First-principles data

Task: estimate the PBEsol result for ordered Ni3Te1.5Se0.5 (R3).
Answer: softest optical mode frequency at q = 0 (negative if unstable) 104.0 cm⁻¹